- single Au adatom on uncoated RuO2(110): transition-state theory on RPBE with rev-vdW-DF2's prefactor (remark: the same calculation in r2SCAN+rVV10 missed its lab check on barriers; the search for paths was incomplete; the slab's magnetism may be an artefact; the prefactor is assumed, and may be tenfold off) hop frequency per pathway in the second easiest direction at 25 °C 3.2e+06 s⁻¹, hop frequency per pathway in the second easiest direction at 100 °C 4.5e+07 s⁻¹, hop frequency per pathway in the second easiest direction at 250 °C 9e+08 s⁻¹, hop frequency per pathway in the second easiest direction at 400 °C 4.8e+09 s⁻¹
- the reaction MoCl5* + SiI3* → MoCl4* + SiClI3* on Mo/Si-terminated tetragonal MoSi2(110): rev-vdW-DF2 (remark: this method missed its lab check) barrier height from the separately adsorbed reactants 1.07 eV
- Br-doped 2H-WSe2 (P63/mmc) with 1% of Se sites substituted (3.2×10²⁰ cm⁻³), bulk layered host at its undoped r2SCAN+rVV10 lattice constants, regularly spaced neutral dopants, without spin-orbit effects: TASK on r²SCAN+rVV10 geometries (remark: not checked against measurements) theoretical undoped host band gap 1.395 eV
- bare C54-TiSi2(001), surface Ti atom (bonded to 7 Si, and to O and C of the adsorbate; level with the adsorbate-free surface's top heavy atom) beside reacted Mo(CO)6 (split into C6MoO5 (on Si and Ti) and O (on Si and Ti)), coverage 0.64 per nm²: r²SCAN on r²SCAN+rVV10 geometries (remark: the thin slab distorts; the surface is metastable, as it has a lower form; other products may be lower) Q_Bader of Ti (ground state) 1.33 e, QTAIM charge of Ti in the presence of the core hole, including the hole's charge 0.93 e